Simulation summary

CuInP2S6-type CuInP2Se6 monolayer, under -1% biaxial strain, relaxed from a polar initial structure, polarization up
functional: HSE06 on r2SCAN+rVV10 geometries
remark: not checked against measurements
valence band maximum relative to the vacuum above (at Γ): -5.956 eV
conduction band minimum relative to the vacuum above (at Γ): -3.855 eV